First-principles data

Calculations on Ir3SrGe7 (R-3c, #167) with DFT (r2SCAN) yield an abs(CQ) for Ir of 137 MHz and a highest-frequency Ir NQR line of 73.3 MHz.